Calculated properties

Formula	Space group	Functional	Volume per atom [A^3/atom]
SnTeSe	Pnma	r2SCAN+rVV10	31.9
Al1 Cs1 P2 S5 Se2	#5	r2SCAN+rVV10	26.0
potassium beryllium aluminum fluoride KBe2AlF8	#166	r²SCAN	13.7
intermetallic CePd6Cd	#123	r²SCAN	16.7
YFeNi	Imma	r²SCAN	16.1
Co3NiP4	Pm	r²SCAN	11.5
Ge3TeSe2	P21/m	r2SCAN+rVV10	24.8
rubidium plutonium oxide Rb2PuO5	#123	r²SCAN	21.0